Calculated properties

At the DFT (PBE) level, the (100) face of BiNbTe4 (Pmn21) (5.7 Å film) shows an electron affinity of 4.32 eV.

At the revPBE level, an isolated sheet of HfSn2S6 shows an electron affinity of 5.63 eV.

According to DFT (PBEsol), the (11-20) surface of GaAlSb2 (P3m1) (4.4 Å film) has an electron affinity of 3.84 eV.

At the PBE+D3 level, the (11-20) face of In2NAs (P3m1) (7.7 Å film) shows an electron affinity of 4.50 eV.

According to LAK, the (10-10) face of wurtzite AlAs (13.8 Å film) has an electron affinity of 3.60 eV. Experiment gives AlAs (F-43m) an electron affinity of 3.5 eV (300 K).

According to PBE+D3(BJ), an isolated sheet of BiSbSTe2 (R3m) (1 layer) (remark: doubtful) has an electron affinity of 3.98 eV.

According to HSEsol, a (010) thin film of CaF2 (about 7 Å thick, with H for the outermost F) has an electron affinity of 0.94 eV.

According to DFT (PBE), the (11-20) surface of PbSnSeTe (R3m) (6.7 Å film) has an electron affinity of 3.99 eV.

According to DFT (PBEsol), the (010) face of Ti2N2O (Cc) (7.7 Å film) has an electron affinity of 4.61 eV.

According to hybrid DFT (HSE06), the (11-20) face of CuPt-type In0.5Ga0.5As (12.5 Å film) has an electron affinity of 3.86 eV.

At the DFT (PBE) level, an isolated sheet of ordered W0.5Mo0.5O3 (Pmc21) (1 layer) (remark: doubtful) shows an electron affinity of 6.91 eV.

According to r2SCAN+D3(BJ), a sheet of Hf3SSe5 (R3) (1 layer) has an electron affinity of 4.93 eV.

At the DFT (r2SCAN) level, the (110) face of ordered Sc0.8In0.2N (I4/mmm) (6.8 Å film) shows an electron affinity of 2.56 eV.

According to revPBE, an isolated sheet of SnBiSbSe4 (remark: doubtful) has an electron affinity of 5.19 eV.

At the DFT (PBEsol) level, the (11-20) face of Ge3C (P63mc) (9.1 Å film) shows an electron affinity of 4.12 eV.

According to DFT (r2SCAN), the (110) face of NbP (I41md) (8.2 Å film) has an electron affinity of 3.89 eV.